First-principles data

crystal & symmetry & case & method & remark & ⁶⁹Ga isotropic hyperfine coupling [MHz] & anisotropic part (A∥ − a$_{iso}$)/2 of the ⁶⁹Ga hyperfine interaction [MHz] \\
\hline
wurtzite GaN & P63mc & Fe on Ga's site next to interstitial H, charge 0, spin 2, about Cs symmetry, nucleus: Ga with 4 N at 1.92 to 1.96 Å, 3.4 Å from the atom with the most spin & PBEsol on HSE06 geometries & the isotropic part lacks core polarization & 14.3 & 1.52 \\